Simulation summary

Within HSE06, an Ir<sub>Ti</sub> center in tetragonal SrTiO<sub>3</sub> (charge +2, spin 3/2, about C1 symmetry, nucleus: Sr with 12 O at 2.66 to 2.83 Å, 3.37 Å from the atom with the most spin) (remark: some of the distortion may be the host's own; the isotropic part lacks core polarization) is found to have an isotropic HFC of ⁸⁷Sr of -0.90 MHz and an axial hyperfine constant b(⁸⁷Sr) (with A∥ = a + 2b) of -0.17 MHz.